Simulation summary

PBE0-D3(BJ)/SMD//B3LYP-D4 gives HF-induced indium–oxygen bond cleavage in [In(OH)3–OSi(OH)3]⁻ (a molecular model of indium silicate) in aqueous medium (3 further explicit waters, etchant at 1 mol/L, a path on which the metal first binds the new group) (remark: this method missed its lab check; includes the metal's uptake of water; the metal may hold too few waters; forms with a further bridge, which can be much lower, were left out) a ΔG of the product complex vs. separated reactants (25 °C) of -17.0 kJ mol⁻¹.
LC-ωPBE-D3(BJ)/SMD//B3LYP-D4 gives the cleavage of the Ge–Si bond by aqueous HF2⁻ in the Ge(SiH3)(OH)2-SiH3 cluster model of SiGe (no further explicit waters, etchant at 1 mol/L, associative path) (remark: this method missed its lab check; with so few waters the separated reactants lie too high, so the etchant seems too reactive) a ΔG of the product complex vs. separated reactants (25 °C) of -26.9 kJ mol⁻¹.
LC-ωPBE-D3(BJ)/SMD//B3LYP-D4 gives Si-O bond breaking (Ga silicate cluster: Si(OH)3-OGa(OH)2(H2O), attacking species: H2O, solvent: water) (3 further explicit waters, in pure water, associative path) (remark: this method missed its lab check; includes the metal's uptake of water; the metal may hold too few waters; forms with a further bridge, which can be much lower, were left out) a ΔG of the product complex vs. separated reactants (25 °C) of 5.5 kJ mol⁻¹.
ωB97M-V/SMD//B3LYP-D4 predicts that Si–Si bond breaking by HF attack on SiH2(OH)-SiH(SiH3)2 in water (cluster model for Si) (3 further explicit waters, etchant at 1 mol/L, associative path) (remark: this method missed its lab check) has a ΔG of the product complex vs. separated reactants (25 °C) of -90.9 kJ mol⁻¹.
ωB97M-V/SMD//B3LYP-D4 gives the aqueous cleavage of the B-O bond of B(OH)2-OSi(OH)3 (a cluster model of borosilicate glass) by HF2⁻ with NH4⁺ (3 further explicit waters, etchant at 1 mol/L, its parts already together, associative path) (remark: this method missed its lab check) a ΔG of the product complex vs. separated reactants (25 °C) of -12.1 kJ mol⁻¹.
ωB97M-V/SMD//B3LYP-D4 gives the aqueous cleavage of the Si-O bond of Si(OPO(OH)2)(OSiH3)2-OSiH3 (a cluster model of SiO2) by water (helped by H3PO4) (3 further explicit waters, etchant at 1 mol/L, associative path) (remark: this method missed its lab check) a ΔG of the product complex vs. separated reactants (25 °C) of 19.6 kJ mol⁻¹.
LC-ωPBE-D3(BJ)/SMD//B3LYP-D4 gives NH4⁺-assisted cleavage by F⁻ of the Ge–Si bond in a Ge(SiH3)(OH)2-SiH3 cluster representing SiGe in water (3 further explicit waters, etchant at 1 mol/L, its parts already together, associative path) (remark: this method missed its lab check) a ΔG of the product complex vs. separated reactants (25 °C) of 9.1 kJ mol⁻¹.
r2SCAN-D4/SMD//B3LYP-D4 gives the breaking of the Si-N bond by H2F3⁻(aq) in SiN_x modeled as the cluster Si(NH2)2F-NHSiH3 (3 further explicit waters, etchant at 1 mol/L, associative path) (remark: this method missed its lab check) a ΔG of the product complex vs. separated reactants (25 °C) of -82.3 kJ mol⁻¹.